## tetragonal HgAg₂GeSe₄ [I4̄2m]
DFT (r2SCAN) results
net spin moment: 0.00 μB/atom

## triclinic V₄O₅F₇ [P1]
r2SCAN+U results
remark: the magnetic order is undecided
maximum on-site magnetic moment: 0.77 Bohr magnetons
magnetization: 0.18 T
FM stabilisation energy against the most favourable competing order: 0.0 meV per magnetic atom